Calculated properties

AlN(10-10), with one NH2 on each top Al and one H on each top N, Mo atom (bonded to 2 O and 2 Cl, and to 2 N of the surface) of intact adsorbed MoO2Cl2, coverage 1.08 per nm² by r²SCAN+rVV10 → length of the shortest molybdenum–oxygen bond 1.68 Å, max. Mo-O bond distance 1.72 Å, length of the shortest molybdenum–chlorine bond 2.31 Å, max. Mo-Cl bond distance 2.54 Å, shortest Mo–N_surf bond distance 2.22 Å, length of the longest bond from molybdenum to surface nitrogen 2.41 Å